First-principles data

| formula | space group | system | theory | remark | surface energy [J/m2] |
|---|---|---|---|---|---|
| TiVO4 | Cm | (010) surface, ending in TiVO4 over TiVO4 | r²SCAN+U | - | 0.76 |
| Ag$_{2}$CrTe$_{4}$ | Imma | (101) face, terminated by a half-occupied layer of Cr, with Ag beneath | r²SCAN+rVV10 | - | 0.54 |
| pyrite-type GeN$_{2}$ | - | (100) face, N-terminated, with Ge beneath | r²SCAN | - | 1.89 |
| Pd$_{13}$B$_{2}$ | P$\bar{1}$ | ($\bar{2}$12) face, Pd$_{13}$B$_{2}$-terminated, with Pd$_{13}$B$_{2}$ beneath | r²SCAN | - | 1.66 |
| PSe | P2$_{1}$/c | (100) face, Se-terminated, with PSe beneath | r²SCAN+rVV10 | - | 0.13 |
| GaO | Imm2 | (110) surface, ending in O over Ga | r²SCAN | - | 1.06 |
| stannite-type Cu$_{2}$ZnGeTe$_{4}$ | - | (001) face, terminated by a half-occupied layer of Cu, with 2 Te beneath | r²SCAN+rVV10 | - | 0.52 |
| clinopyroxene MnGeO$_{3}$ | - | (001) face, O-terminated, with O and O beneath | r²SCAN+U | - | 1.20 |
| Cu2Mn3O8 | C2/m | (31-1) surface, ending in O over MnO2 | r²SCAN+U | - | 1.01 |
| ScCrN2 | R-3m | (10-11) surface, ending in half a plane of Sc over N | r²SCAN | - | 2.70 |
| Pt$_{2}$Sn$_{3}$ | P6$_{3}$/mmc | (0001) face, Sn-terminated, with Pt beneath | r²SCAN | - | 0.83 |
| Na$_{2}$Mn(NH$_{2}$)$_{4}$ | P2$_{1}$/c | (10$\bar{1}$) face, H-terminated, with H and Mn beneath | r²SCAN | - | 0.26 |
| Cu$_{2}$O | I4$_{1}$/amd | (001) face, Cu-terminated, with O beneath | r²SCAN | - | 0.30 |
| CaIrSn$_{2}$ | Cmcm | (001) face, Sn-terminated, with CaIr beneath | r²SCAN | - | 0.94 |
| MoSi2-type Zr$_{2}$Cu | - | (110) face, Zr$_{2}$Cu-terminated, with Zr$_{2}$Cu beneath | r²SCAN | - | 1.86 |
| Sr$_{2}$LaCu$_{2}$GaO$_{7}$ | Ima2 | (100) face, terminated by a half-occupied layer of La, with 2 O beneath | r²SCAN | The ionisation energy lies outside the usual range, so it may be wrong | 1.62 |